DFT results

crystal & symmetry & theory & total magnetic moment per atom [μB/atom] \\
\hline
tetragonal LaAg$_{2}$Si$_{2}$ & #139 & PBEsol & 0.00 \\